| Formula | Space group | System | Functional | Result |
|---|---|---|---|---|
| MoFe2B4 | Immm | -0.5% uniaxial strain along [010] | PBEsol | net moment 0.20 μB/atom |
| VO2 | I4/mmm | spins ferromagnetic | HSE06 | largest spin moment on one atom 1.089 μB |